Calculated properties

DFT (r2SCAN) gives tetragonal Ti5Co4Pd (space group P4/mmm) a d ln M/d ln V of 2.39 and a bulk modulus −V(∂P/∂V) of 159 GPa.

DFT (r2SCAN) predicts that rhombohedral NbCo4Ga3 (space group R-3m) has a d ln M/d ln V of 2.14 and a bulk modulus −V(∂P/∂V) of 184 GPa.

DFT (r2SCAN) gives tetragonal ScIr2Ga2 (space group P4/mbm) a d ln M/d ln V of 1.24 and a bulk modulus −V(∂P/∂V) of 190 GPa.

r2SCAN+U gives tetragonal BiFeTaO6 (space group P4_2nm) a d ln M/d ln V of 0.10 and a bulk modulus −V(∂P/∂V) of 179 GPa.

DFT (r2SCAN) predicts that hexagonal MnSn (space group P6/mmm) has a d ln M/d ln V of 0.94 and a bulk modulus −V(∂P/∂V) of 62.7 GPa.

DFT (r2SCAN) predicts that tetragonal Ca5Au2Sb (space group I4/mcm) has a d ln M/d ln V of -0.49 and a bulk modulus −V(∂P/∂V) of 38.4 GPa.

DFT (r2SCAN) gives orthorhombic YFe6Sn6 (space group Immm) a d ln M/d ln V of 0.72 and a bulk modulus −V(∂P/∂V) of 104 GPa.

DFT (r2SCAN) gives rhombohedral CaCoIr2Ga4 (space group R-3m) a d ln M/d ln V of 1.62 and a bulk modulus −V(∂P/∂V) of 93.3 GPa.